First-principles data

Experimentally, unstrained CdS (P63mc) has a band gap of 2.4 eV (bulk). We ran r²SCAN on wurtzite cadmium monosulfide (P63mc, No. 186) (+1.5% biaxial strain in the (0001) plane) and found that its computed smallest direct gap is 1.483 eV. We ran PBE on Sr2HfGeO6 (Fm-3m) and found that its computed smallest direct gap is 4.223 eV.